Computed values

We ran DFT-LDA on the (1 0 0) face of D022 TaNi3 [#139] (5.4 Å slab) and found that its DOS near EF (about ±0.2 eV) is 1.099 states/eV per atom. When the (100) surface of MgLa2Y [I-4m2] (7.4 Å film) is calculated with HSE06 hybrid DFT, the DOS near EF (about ±0.2 eV) is 1.061 states/eV per atom.